SiBr₄(ads) → SiBr₃(ads) + Br(ads) on the Mo(111) surface / rev-vdW-DF2 (remark: this method missed its lab check; it probably has a faster way to split; no saddle, as the path falls straight to the products; a reactant or product has no intact minimum; further bonds break past the saddle) / highest energy on the proposed pathway, relative to the vapor-phase reactant: -0.66 eV
a bilayer of GaSe-type Ga2SSe (S-Ga-Ga-Se from the bottom) on GaSe-type Ga2SSe (Se-Ga-Ga-S from the bottom) in AbbA AccA stacking, sites lettered from the bottom, anions in capitals / optB86b-vdW (remark: not checked against measurements; sensitive to the choice of valence shells) / relative stacking energy (reference: AbbA BaaB): 69.83 meV per unit cell / interlayer distance between facing atomic planes: 3.743 Å
the reaction HCOOH* → HCOO* + H* on Ir(211) precovered with 1.6 hfac per nm², 1.82 nm² cell, hfac: hexafluoroacetylacetonate / RPBE//rev-vdW-DF2 (remark: the clean surface's cell may differ in width) / change in apparent activation energy relative to the clean surface, both measured from the gas phase: -0.05 eV
otherwise H-passivated Ge(110) surface, reaction Si2H5* + H* → SiH2* + SiH4(g) (elimination from an adsorbed fragment; the group's SiH3 leaves with the other site's H) at two bonded surface atoms (Ge-Si2H5 and Ge-H), A = 1.36 nm² per surface cell / r2SCAN+rVV10 (remark: not checked against measurements) / barrier height: 2.19 eV